Simulation summary

Q: What does r2SCAN+rVV10 give for tetragonal thulium oxyiodide (space group P4/nmm) (temperature: 300)?
A: The phonon thermal conductivity along the c axis at 300 K from r2SCAN Boltzmann transport calculations is 0.65 W/m-K.

Task: estimate the r2SCAN+rVV10 result for orthorhombic CuHg2GaTe4 (space group Pmn2_1) (temperature: 300).
Answer: phonon thermal conductivity along the c axis at 300 K from r2SCAN Boltzmann transport calculations 1.03 W/m-K

Task: estimate the r²SCAN result for cubic YOF (space group F-43m) (temperature: 300).
Answer: phonon thermal conductivity along the c axis at 300 K from r2SCAN Boltzmann transport calculations 13.76 W/m-K

Task: estimate the r²SCAN result for tetragonal BaGe2As2 (space group P4_2mc) (temperature: 300).
Answer: phonon thermal conductivity along the c axis at 300 K from r2SCAN Boltzmann transport calculations 1.54 W/m-K

Q: What does r2SCAN+rVV10 give for chalcopyrite InGaP2 (space group I-42d) (temperature: 300)?
A: The phonon thermal conductivity along the c axis at 300 K from r2SCAN Boltzmann transport calculations is 37.66 W/m-K.

Task: estimate the r²SCAN result for ZnGeN2 (space group I-42d) (temperature: 300, grain: 20).
Answer: phonon thermal conductivity along the c axis at 300 K from r2SCAN Boltzmann transport calculations 69.22 W/m-K

Task: estimate the r²SCAN result for orthorhombic ZnGa2GeN4 (space group Pmn2_1) (temperature: 300).
Answer: phonon thermal conductivity along the c axis at 300 K from r2SCAN Boltzmann transport calculations 94.57 W/m-K

Q: What does r²SCAN give for monoclinic K2AuAl3Te6 (space group C2/c) (temperature: 300)?
A: The phonon thermal conductivity along the c axis at 300 K from r2SCAN Boltzmann transport calculations is 0.25 W/m-K.

Q: What does r²SCAN give for half-Heusler LiAlGe (temperature: 300)?
A: The phonon thermal conductivity along the c axis at 300 K from r2SCAN Boltzmann transport calculations is 18.77 W/m-K and the κ_L(isotopically pure)/κ_L(natural) − 1 (r2SCAN, 300 K) is 5.4 %.

Task: estimate the r²SCAN result for kesterite Cu2BeSnSe4 (temperature: 300).
Answer: phonon thermal conductivity along the c axis at 300 K from r2SCAN Boltzmann transport calculations 6.37 W/m-K

Task: estimate the r²SCAN result for tetragonal CsAsO3 (space group P-42_1c) (temperature: 300).
Answer: phonon thermal conductivity along the c axis at 300 K from r2SCAN Boltzmann transport calculations 0.42 W/m-K

Q: What does r²SCAN give for tetragonal Li2CuVSe4 (space group P-42m) (temperature: 300)?
A: The phonon thermal conductivity along the c axis at 300 K from r2SCAN Boltzmann transport calculations is 6.94 W/m-K.

Q: What does r²SCAN give for trigonal LaMgIO6 (space group P-31c) (temperature: 300)?
A: The phonon thermal conductivity along the c axis at 300 K from r2SCAN Boltzmann transport calculations is 4.77 W/m-K.

Q: What does r²SCAN give for skutterudite LaFe3CoSb12 (space group R-3) (temperature: 300)?
A: The phonon thermal conductivity along the c axis at 300 K from r2SCAN Boltzmann transport calculations is 3.88 W/m-K.
Experiment gives LaFe3CoSb12 (filled skutterudite, Im-3) a thermal conductivity of 1.6 W/(m K) (298 K).

Q: What does r²SCAN give for tetragonal HgZnI4 (space group I4_1cd) (temperature: 300)?
A: The phonon thermal conductivity along the c axis at 300 K from r2SCAN Boltzmann transport calculations is 0.18 W/m-K.

Task: estimate the r2SCAN+rVV10 result for orthorhombic La2YAlTe6 (space group Cmc2_1) (temperature: 300).
Answer: phonon thermal conductivity along the c axis at 300 K from r2SCAN Boltzmann transport calculations 1.40 W/m-K